Simulation summary

We ran HSE06 hybrid DFT on orthorhombic Nb5Ag (Cmmm, no. 65) (+1.5% axial strain in the [100] direction) and found that its theoretical Eg is 0.00 eV.